Simulation summary

Within DFT-PBE, the (100) facet of tin antimonide (SnSb) (space group P4/mmm, no. 123) (slab thickness = 15.5 Å) is found to have a surface formation energy of 0.3 J m⁻².
The (110) facet of bcc Ta (slab thickness = 13.9 Å) was studied in EAM (force field), where its surface formation energy equals 1.8 J m⁻². When Ta (Im-3m) is measured, the mean surface energy is 2.5 J/m² (solid-vapor, at the melting point).
Within DFT-PBEsol, the (110) facet of sodium cadmium silicide (Na2CdSi) (space group F-43m, no. 216) (slab thickness = 7.4 Å) (remark: doubtful: it includes the strain energy of another functional's geometry) is found to have a surface formation energy of 0.5 J m⁻².
The (111) facet of cuprite Cu2O (slab thickness = 9.8 Å) was studied in PBE+U (remark: doubtful: it includes the strain energy of another functional's geometry), where its surface formation energy equals 0.6 J m⁻².
The (0001) facet of Mg3Au intermetallic (space group P63/mmc, no. 194) (slab thickness = 8.5 Å) was studied in SevenNet-l3i5 (machine-learned potential), where its surface formation energy equals 0.6 J m⁻².
The (11-20) facet of Ga4InP3As2 (space group R3m, no. 160) (slab thickness = 8.0 Å) was studied in MACE-MPA-0+D3(BJ) (machine-learned potential), where its surface formation energy equals 0.8 J m⁻².
The (100) surface of Ni3Fe (space group Pmmn) (8.0 Å film) was studied in PW91 (remark: doubtful: it includes the strain energy of another functional's geometry), where its surface formation energy equals 2.2 J m⁻².
The (100) facet of GeSiO4 (space group Cmmm, no. 65) (slab thickness = 9.1 Å) was studied in PET-OMat-S (machine-learned potential), where its surface formation energy equals 1.1 J m⁻².